Calculated properties

Calculations on the (20-1) surface of TiVMoN3 (titanium vanadium molybdenum nitride) (No. 11) with r2SCAN yield a work function φ of 3.56 eV.
Calculations on the (20-21) surface of Re3B4 (rhenium boride) (No. 194) with r2SCAN yield a work function φ of 4.81 eV.
Calculations on the (01-18) surface of YHf2N2 (R-3m) with r2SCAN yield a work function φ of 2.65 eV.
Calculations on the (112) surface of Ta-Ru-Al-Sn compound Ta3Ru8Al3Sn2 (No. 123) with r2SCAN+rVV10 yield a work function φ of 4.37 eV.